DFT results

According to HSE06, Sc$_{6}$CuTeSe (space group P$\bar{6}$2m, hexagonal) has a DOS within ~0.4 eV of E$_{F}$ of 0.715 states/eV per atom. According to PBEsol, W2NiPt (space group P4/mmm) has a DOS within ~0.4 eV of E$_{F}$ of 0.829 states/eV per atom and an E − E(Pmmm ordering) of 2.961 meV per atom.